Calculated properties

formula  system  theory  remark  result
N-doped amorphous In-Zn-O (one N_O, In:Zn = 2:1)  threefold O site in the pristine host, with Zn at 1.90 Å and In at 2.05 and 2.08 Å  HSE06 (relaxed in HSE06)  a learned potential made the glass; not checked against measurements, and a related check on crystals missed; one site in one model; includes a lasting rearrangement of the glass  U_eff -0.31 eV
gaseous Ge(OMe)  name: methoxogermanium  B2GP-PLYP-D3(BJ)//ωB97X-D3(BJ)  not checked against measurements  ionisation energy (vertical) 6.83 eV; adiabatic ionisation potential (AIP) 6.40 eV; EA (vertical) 0.44 eV; AEA 0.62 eV; anion vertical detachment energy 0.75 eV